Computed values

crystal & symmetry & system & functional & remark & result \\
\hline
amorphous Al2O3 with 7.2 OH per nm² & - & band of the Al-O stretch of OH bonded to Al (mixed with the bend of OH bonded to Al; motion of the slab's own bonds; the 2nd highest in wavenumber of 3 such; one mode per cell), 1.1 nm² cell & r2SCAN+rVV10 & such values missed their lab check in r2SCAN+rVV10; one small patch, and a learned potential made the glass & harmonic wavenumber 785 cm-1 \\
otherwise H-passivated Si(001)-(2×1) surface & - & band of the antisymmetric deformation of SiH3 bonded to Ge (4 modes per cell) at the reacting site after the step Si2H6(g) → SiH3* + SiH3* (at neighbouring atoms of two dimers in one row (bare Ge and bare Ge)), slab model with a cell area of 2.4 nm² & DFT (PBEsol) & the product may have lower forms & harmonic wavenumber (intensity-weighted mean) 882 cm-1 \\
α-cristobalite SiO2(101) with 4.9 single silanols per nm² & - & band of the O-H stretch of weakly hydrogen-bonded OH bonded to Si (the higher in wavenumber of 2 such; one mode per cell) at the reacting site before the step Hf-O-H* + HfCl4 → Hf-O-HfCl3* + HCl (earlier: HfCl4 binds at O-H and loses Cl as HCl, then H2O replaces the grafted group's Cl with OH, releasing HCl (three times)), 1.6 nm² cell & DFT (PBEsol) & such values missed their lab check in r2SCAN+rVV10 & harmonic wavenumber 3590 cm-1 \\
β-Si$_3$N$_4$(0001) surface terminated with 6.0 NH$_2$ and 6.0 NH per nm² & - & band of the antisymmetric Si-N stretch of NH bonded to two Si (one mode per cell) at the reacting site after the step N-H* + Si(nPr)Cl3 → N-Si(nPr)Cl2* + HCl, slab model with a cell area of 1.5 nm² & rev-vdW-DF2 & such values missed their lab check in r2SCAN+rVV10; the product may have lower forms & harmonic wavenumber 993 cm-1 \\
monoclinic HfO$_2$ & P2$_1$/c & defect pair of a Sn atom occupying a Hf lattice site and a C atom occupying an O lattice site, charge +2, at a 3-fold site of O, C1 symmetry, local vibrational mode: the highest of 3 & RPBE at r2SCAN's lattice & its lab check passed, but had no case like this & harmonic wavenumber 1089 cm-1 \\
monoclinic ZnGaInO$_4$ & P2/m & N atom occupying an O lattice site, Ga and Zn ordered in rows, charge -1, Cs symmetry, local vibrational mode: the 2nd highest of 2 & HSE06 at r2SCAN's lattice & its lab check passed, but had no case like this; may lie within the host's longitudinal optical band & harmonic wavenumber 714 cm-1 \\
4H-SiC & P6$_3$mc & defect pair of a H interstitial defect and a Mg atom occupying a Si lattice site, 4H polytype, charge 0, C1 but nearly Cs symmetry, local vibrational mode: the 3rd highest of 3, in a phonon gap & r2SCAN meta-GGA & its lab check passed, but had no case like this; a nearby empty level may soften the modes too much; less sure, as it changed much in a smaller cell & harmonic wavenumber 694 cm-1 \\
Ge(100)-(2×1), with one H on each dimer atom & - & band of the antisymmetric N-C stretch of CH3 bonded to N (mixed with the skeletal bend at Hf bonded to Ge and three N; rock of CH3 bonded to N; 3 modes per cell) at the reacting site after the step Ge-H* + Hf(NMe2)4 → Ge-Hf(NMe2)3* + HNMe2, 1.3 nm² cell & rev-vdW-DF2 & the product may have lower forms & harmonic wavenumber (intensity-weighted mean) 1155 cm-1 \\
clean GaN(0001)-2×2 with Ga adatoms & - & band of the symmetric stretch of H bonded to two Ga (mixed with the antisymmetric stretch of H bonded to two Ga; one mode per cell) at the reacting site after the step H2O(g) → OH* + H* (at an adatom and the nearest rest atom (bare Ga and bare Ga)), slab model with a cell area of 1.0 nm² & rev-vdW-DF2 & the product may have lower forms & harmonic wavenumber 944 cm-1 \\
clean AlN(10-10) & - & band of the N-H stretch of NH bonded to three Al (one mode per cell) at the reacting site after the step N2H4(g) → N2H3* + H* (at two bonded surface atoms (bare Al and bare N)), slab model with a cell area of 1.2 nm² & DFT (PBEsol) & the product may have lower forms & harmonic wavenumber 3348 cm-1 \\
gaseous Cr(OH)⁺ & - & quintet, cation of: hydroxochromium & ωB97X-D3(BJ) & - & harmonic wavenumber (mode 1 of 3 in ascending order) 614 cm-1; harmonic wavenumber (mode 2 of 3 in ascending order) 812 cm-1; harmonic wavenumber (mode 3 of 3 in ascending order) 3866 cm-1 \\
InP & - & antisite P on the In sublattice, charge +2, Td symmetry, local vibrational mode: the highest of 2 found about its light atoms, 3-fold degenerate & r2SCAN meta-GGA & further local modes may be missing & harmonic wavenumber 380 cm-1; harmonic wavenumber (64-site cell, one k-point) 384 cm-1 \\